Computed values

When the conversion of adsorbed HCHO to adsorbed HCO plus adsorbed hydrogen on Ir(111) covered beforehand by 1.9 hfac per nm² (1.61 nm² cell, hfac: hexafluoroacetylacetonate) is calculated with RPBE//rev-vdW-DF2 (remark: the saddle is mainly another motion than the bond's breaking; the clean surface's cell may differ in width; the clean surface's value is doubtful), the transition-state energy relative to that on the clean surface, both referenced to the gas phase is 0.66 eV.